Within PBEsol, AlAuGa [R-3m] (2 + 2 superlattice) is found to have a resistivity times mean free path, ρλ (mean over directions) of 10.05 10⁻¹⁶ Ω m², a resistivity times mean free path, ρλ (in the basal plane) of 9.997 10⁻¹⁶ Ω m², a resistivity times mean free path, ρλ (along c) of 10.17 10⁻¹⁶ Ω m², a Poisson's ratio (Hill average) of 0.369, a longitudinal speed of sound in a polycrystal of 4.025 km/s and a transverse speed of sound in a polycrystal of 1.832 km/s.
Within r2SCAN, MoTaW2 [P4mm] is found to have a resistivity times mean free path, ρλ (mean over directions) of 8.908 10⁻¹⁶ Ω m², a resistivity times mean free path, ρλ (in the basal plane) of 8.917 10⁻¹⁶ Ω m², a resistivity times mean free path, ρλ (along c) of 8.891 10⁻¹⁶ Ω m², a Poisson's ratio (Hill average) of 0.304, a longitudinal speed of sound in a polycrystal of 5.203 km/s and a transverse speed of sound in a polycrystal of 2.761 km/s.
Within PBEsol, MoSiC2 [R3m] is found to have a resistivity times mean free path, ρλ (mean over directions) of 18.79 10⁻¹⁶ Ω m², a resistivity times mean free path, ρλ (in the basal plane) of 14.95 10⁻¹⁶ Ω m², a resistivity times mean free path, ρλ (along c) of 38.65 10⁻¹⁶ Ω m², a Poisson's ratio (Hill average) of 0.307, a longitudinal speed of sound in a polycrystal of 8.150 km/s and a transverse speed of sound in a polycrystal of 4.302 km/s.
Within PBEsol, N2NbTi [P-6m2] is found to have a resistivity times mean free path, ρλ (mean over directions) of 12.22 10⁻¹⁶ Ω m², a resistivity times mean free path, ρλ (in the basal plane) of 10.03 10⁻¹⁶ Ω m², a resistivity times mean free path, ρλ (along c) of 21.77 10⁻¹⁶ Ω m², a Poisson's ratio (Hill average) of 0.243, a longitudinal speed of sound in a polycrystal of 8.942 km/s and a transverse speed of sound in a polycrystal of 5.210 km/s.
C2NbTa [P-6m2] was studied in PBEsol, where its resistivity times mean free path, ρλ (mean over directions) equals 7.107 10⁻¹⁶ Ω m², its resistivity times mean free path, ρλ (in the basal plane) equals 6.224 10⁻¹⁶ Ω m², its resistivity times mean free path, ρλ (along c) equals 9.924 10⁻¹⁶ Ω m², its Poisson's ratio (Hill average) equals 0.316, its longitudinal speed of sound in a polycrystal equals 6.531 km/s and its transverse speed of sound in a polycrystal equals 3.389 km/s.
AgAlCuNb [P4mm] was studied in PBEsol, where its resistivity times mean free path, ρλ (mean over directions) equals 14.27 10⁻¹⁶ Ω m², its resistivity times mean free path, ρλ (in the basal plane) equals 12.01 10⁻¹⁶ Ω m², its resistivity times mean free path, ρλ (along c) equals 22.88 10⁻¹⁶ Ω m², its Poisson's ratio (Hill average) equals 0.308, its longitudinal speed of sound in a polycrystal equals 5.431 km/s and its transverse speed of sound in a polycrystal equals 2.861 km/s.
Within r2SCAN, C2TaV [P-3m1] is found to have a resistivity times mean free path, ρλ (mean over directions) of 10.44 10⁻¹⁶ Ω m², a resistivity times mean free path, ρλ (in the basal plane) of 12.83 10⁻¹⁶ Ω m², a resistivity times mean free path, ρλ (along c) of 7.599 10⁻¹⁶ Ω m², a Poisson's ratio (Hill average) of 0.241, a longitudinal speed of sound in a polycrystal of 7.348 km/s and a transverse speed of sound in a polycrystal of 4.295 km/s.
ZrNbC [R3m] was studied in PBEsol, where its resistivity times mean free path, ρλ (mean over directions) equals 10.98 10⁻¹⁶ Ω m², its resistivity times mean free path, ρλ (in the basal plane) equals 12.38 10⁻¹⁶ Ω m², its resistivity times mean free path, ρλ (along c) equals 8.967 10⁻¹⁶ Ω m², its Poisson's ratio (Hill average) equals 0.386, its longitudinal speed of sound in a polycrystal equals 5.634 km/s and its transverse speed of sound in a polycrystal equals 2.425 km/s.
Experimentally, La (P63/mmc) has a Poisson's ratio of 0.28 (dhcp, 300 K), a longitudinal speed of sound of 2770 m/s, or 2.77 km/s (hexagonal, 293 K) and a transverse speed of sound of 1540 m/s, or 1.54 km/s (α). Within PBEsol, dhcp lanthanum [P6_3/mmc] is found to have a resistivity times mean free path, ρλ (mean over directions) of 11.47 10⁻¹⁶ Ω m², a resistivity times mean free path, ρλ (in the basal plane) of 12.02 10⁻¹⁶ Ω m², a resistivity times mean free path, ρλ (along c) of 10.52 10⁻¹⁶ Ω m², a Poisson's ratio (Hill average) of 0.208, a longitudinal speed of sound in a polycrystal of 2.780 km/s and a transverse speed of sound in a polycrystal of 1.688 km/s.
AlPtTi2 [P3m1] was studied in PBEsol, where its resistivity times mean free path, ρλ (mean over directions) equals 13.75 10⁻¹⁶ Ω m², its resistivity times mean free path, ρλ (in the basal plane) equals 10.17 10⁻¹⁶ Ω m², its resistivity times mean free path, ρλ (along c) equals 46.52 10⁻¹⁶ Ω m², its Poisson's ratio (Hill average) equals 0.315, its longitudinal speed of sound in a polycrystal equals 5.265 km/s and its transverse speed of sound in a polycrystal equals 2.739 km/s.
C2HfNb [P4/mmm] was studied in PBEsol, where its resistivity times mean free path, ρλ (mean over directions) equals 9.988 10⁻¹⁶ Ω m², its resistivity times mean free path, ρλ (in the basal plane) equals 10.56 10⁻¹⁶ Ω m², its resistivity times mean free path, ρλ (along c) equals 9.013 10⁻¹⁶ Ω m², its Poisson's ratio (Hill average) equals 0.208, its longitudinal speed of sound in a polycrystal equals 7.264 km/s and its transverse speed of sound in a polycrystal equals 4.410 km/s.
MoNZr [P3m1] was studied in r2SCAN, where its resistivity times mean free path, ρλ (mean over directions) equals 14.49 10⁻¹⁶ Ω m², its resistivity times mean free path, ρλ (in the basal plane) equals 14.53 10⁻¹⁶ Ω m², its resistivity times mean free path, ρλ (along c) equals 14.41 10⁻¹⁶ Ω m², its Poisson's ratio (Hill average) equals 0.281, its longitudinal speed of sound in a polycrystal equals 6.856 km/s and its transverse speed of sound in a polycrystal equals 3.782 km/s.